Compound & Space group & System & Theory & ⟨dNN⟩ [Å] & Shortest center-to-vertex distance in the C coordination polyhedron [Å] & First-shell C bond distance (max.) [Å] \\
\hline
monoclinic C₈H₆S₂ & P2₁/c, monoclinic & [001], [010] shear strain component = +2.4% & r²SCAN+D3(BJ) & 1.197 & 1.078 & 1.438 \\